{"formula": "Sr4Zr4O11", "sg": "Pm", "xc": "DFT (r2SCAN)", "magnetization M [μB per atom]": 0.0}
{"formula": "VNiGa2", "sg": "P4/mmm", "xc": "DFT (r2SCAN)", "magnetization M [μB per atom]": 0.0}